DFT results

We ran hybrid DFT (HSE06) on wurtzite InN (space group P63mc) (+1.8% shear strain between [1-100] and [11-20]) and found that its calculated smallest direct gap is 0.648 eV. Experimentally, unstrained InN (P63mc) has a band gap of 0.7 eV (300 K, direct).

When trigonal NaLiHfF<sub>6</sub> (space group P312) is calculated with DFT (r2SCAN), the lowest optical phonon at the zone centre (negative if imaginary) is 112.5 cm⁻¹, the mean electronic relative permittivity is 2.110, the long-wavelength refractive index (mean over directions) is 1.452 and the birefringence (extraordinary less ordinary index) is 0.007.

We ran DFT (r2SCAN) on tetragonal Hf<sub>2</sub>Zr<sub>2</sub>CN<sub>3</sub> (space group P4mm) and found that its density of states within about 0.2 eV of the Fermi level is 0.282 states/eV per atom.

We ran DD-r²SCANH on tetragonal ScAgSe<sub>2</sub> (space group P-42<sub>1</sub>m) and found that its calculated band gap is 1.26 eV.